First-principles data

We ran r²SCAN on cubic perovskite potassium tantalum oxide and found that its incompressibility is 209 GPa. Experimentally, KTaO3 (Pm-3m) has a bulk modulus of 230 GPa. When MgZnNi3O8 in R-3m is calculated with r²SCAN+U, the ρ_calc is 4.78 g/cm³ and the E_compound − E_competing phases is 90 meV atom⁻¹. When BeB2O4 in P-1 is calculated with r²SCAN, the degree of cancellation of the positive thermal expansivity contribution by negative-γ phonon modes at T = 300 K (r2SCAN meta-GGA) is 4 % and the orientationally averaged coefficient of linear thermal expansion αL at 300 K from fully quasiharmonic r²SCAN calculations is 3.0 ×10⁻⁶ K⁻¹. We ran r²SCAN on Rh3Bi2S2 in R-3m and found that its E_f is -0.38 eV per atom.